DFT (PBEsol) gives CuTiF6 [I4/m] a largest local spin magnetic moment μ_spin of 0.770 Bohr magnetons.
HSE06+D3 predicts that C10H7F2NO3S [P-1, No. 2] has a theoretical density of 1.578 g cm⁻³, an average nearest-neighbor distance of 1.220 angstrom, a lattice parameter along the a axis of 4.559 angstrom, a lattice parameter b of 7.291 angstrom, a c-axis lattice parameter of 17.60 angstrom and a mean distance between the F site and its first-shell neighbors of 1.319 angstrom.
WC predicts that Hf4TiCr [Amm2] has a near-Fermi-level density of states (DOS, window half-width ≈ 0.2 eV) of 1.298 states/eV per atom.
PET-OMAD-S (machine-learned potential) gives chalcopyrite zinc tin phosphide [I-42d, No. 122] (biaxially strained by +3% in the (110) plane) an average volume per atom of 23.2 Å3/atom.
WC gives Bi3SbTe3 [P21/m, No. 11] a computed band gap of 0.49 eV.
PET-OMAD-S (machine-learned potential) predicts that Mg3HgZn2S6 [Cm, No. 8] has a minimum optical phonon frequency ω_min at the Γ point (imaginary modes negative) of 30.19 cm-1.
EAM (force field) predicts that Co2Pt4Ni3 [C2/m, No. 12] has a minimum optical phonon frequency ω_min at the Γ point (imaginary modes negative) of 61.89 cm-1.
r2SCAN+rVV10 predicts that Sn2HfH8 [C2/m, No. 12] (remark: doubtful: it includes the strain energy of another functional's geometry) has a heat of formation of 0.20 eV per atom.